DFT results

At the r2SCAN on r2SCAN+rVV10 geometries level, a Si atom (in Cl5Si2; bonded to 3 Cl and Si) of the adsorbed product of the step O-H* + Si2Cl6 → O-Si(SiCl3)Cl2* + HCl (SiCl3 = trichlorosilyl) on HfO2(001) (monoclinic, hydroxylated, bridging OH at 7.6 nm⁻²) (areal coverage of 0.95 per square nanometer) (remark: the product may have lower forms) shows an initial-state Bader charge of Si (no core hole) of 1.77 e, a Bader charge of Si with the core hole (hole charge included) of 1.32 e and an increase in the adsorbate's Bader electron population with the core hole (an overestimate of the charge transfer) of 0.18.
According to DFT-LDA, calcium- and hafnium-codoped wurtzite AlN, with 8.33% and 8.33% of cation sites occupied, respectively (ε = 0% (biaxial), (0001) film, Al40Ca4Hf4N48 SQS supercell, collective wurtzite-to-wurtzite inversion via the layered-hexagonal geometry) (remark: not checked against measurements) has a barrier height for polarization switching of 325.5 meV per formula unit, a relative energy of the reversed state (initial state = 0, dopants not redistributed) of 15.1 meV per formula unit and a c-axis spontaneous polarization, half the polarization change on switching of 123.2 μC/cm².
According to rev-vdW-DF2, Hf(NH)Br4 adsorbed on Hf/N-terminated HfN(100) has a net charge of the adsorbed species by Bader analysis of -1.44 e, a work function change upon adsorption at one adsorbate per 1.03 nm² of 1.93 eV and a highest-frequency harmonic mode of the adsorbate of 3431 1/cm.
At the DD-PBE0 level, the O-site F dopant in low-density a-InGaZnO4 (5.24 g/cc) (O site originally coordinated by two Ga at 1.86 and 1.90 Å and two Zn at 2.03 and 2.27 Å) (remark: a learned potential made the glass; not checked against measurements; one site in one model; one of its charges may have a lower form; the ion has left its site, so it's more like an interstitial near a neutral vacancy; includes a lasting rearrangement of the glass) shows a (+/-) thermodynamic transition level below the conduction band edge of 0.05 eV.
According to transition-state theory on RPBE with r2SCAN+rVV10's prefactor, an isolated In adatom on Mo(211) (remark: the same calculation in r2SCAN+rVV10 missed its lab check on barriers; the prefactor is assumed, and may be tenfold off) has an exchange rate per path with a surface atom at 25 °C of 1.7e-14 s⁻¹, an exchange rate per path with a surface atom at 100 °C of 2.8e-09 s⁻¹, an exchange rate per path with a surface atom at 250 °C of 0.0026 s⁻¹ and an exchange rate per path with a surface atom at 400 °C of 5.2 s⁻¹.
At the PBEsol ΔSCF on r2SCAN+rVV10 geometries level, a Cl atom (in Cl3Ti; bonded to Ti; accepting 2 H bonds from N; one of 2 alike) of the adsorbed product of the step N-H* + TiCl4 → N-TiCl3* + HCl on AlN(10-10) fully covered with Al-NH2 and N-H groups (one NH2 per top Al, one H per top N) (areal coverage of 1.08 per square nanometer) (remark: its lab check passed, but had no case like this; the product may have lower forms) shows a BE(Cl 2p3/2) relative to E_vac of the surface prior to adsorption (single-line experimental calibration) of 202.14 eV.
At the rev-vdW-DF2 level, an ordered monolayer of the carboxylic acid C9H18O2 (R-COOH → RCOO* + H*, R = octyl, H* on a surface anion) on bare SnO2(110) in the rutile structure (grafting density 4.66 molecules/nm², 2 per simulation cell) (remark: not checked against measurements; sensitive to the slab's thickness; not every molecule is bonded to the surface; protons moved, so the layer isn't quite the equation's product) shows an energy change per molecule on reaction of the gas with the uncoated surface (negative if energy is released) of -2.39 eV and an area-normalized reaction energy with respect to the uncoated substrate and the vapor (negative values favorable) of -11.1 eV/nm².
According to hybrid DFT (HSE06), Ga on Al's site next to interstitial H in θ-Al2O3 in C2/m (charge 0, spin 1/2, on the Al site with 4 O at a mean 1.77 Å, about C1 symmetry, nucleus: O with 1 Ga at 1.83 Å and 2 Al at 1.83 to 1.86 Å, 2.24 Å from the atom with the most spin) (remark: this charge is never the stable one) has a N_p↑ − N_p↓ in the atom's PAW sphere of 0.041 electrons.